DFT results

rev-vdW-DF2 run on ordered Sn0.5Ge0.5Se (P2_1/m) finished: length of lattice vector a = 4.441 Å, length of lattice vector b = 4.044 Å, lattice parameter c = 11.40 Å, mass density = 5.667 g/cm3, average nearest-neighbor distance = 2.653 Å, conventional unit cell angle β = 90.61 °